polar o-phase (Pca21) ZrO₂ (101) film with 8 layers of metal ions and vacuum on both sides, polar c axis, 1 O replaced by N on the positive surface and as many H⁺ adsorbed on the negative surface per 37 Å² cell by one-shot HSE06 on r2SCAN+rVV10 orbitals and geometries (remark: not checked against measurements; sensitive to the arrangement of H) -> Δ(E_vac − E_VBM) relative to the bare film (bulk VBM, mean of the two faces) -0.54 eV
a free-standing (100) film of 6 cation layers cut from polar orthorhombic (Pca21) Hf0.5Zr0.5O2, polar axis c, Hf and Zr in alternate planes, with 1 × (O replaced by NH) on each face per 26 Å² cell by one-shot HSE06 on r2SCAN+rVV10 orbitals and geometries (remark: not checked against measurements; sensitive to the arrangement of H) -> Δ(E_vac − E_VBM) relative to the bare film (bulk VBM, mean of the two faces) -1.06 eV
polar o-phase (Pca21) HfO₂ (101) film with 12 layers of metal ions and vacuum on both sides, polarized along c, with OH⁻ and H⁺ bound to the positive and negative surfaces respectively, each at a coverage of 1 per 36 Å² by one-shot HSE06 on r2SCAN+rVV10 orbitals and geometries (remark: not checked against measurements; sensitive to the arrangement of H) -> Δ(E_vac − E_VBM) relative to the bare film (bulk VBM, mean of the two faces) -0.56 eV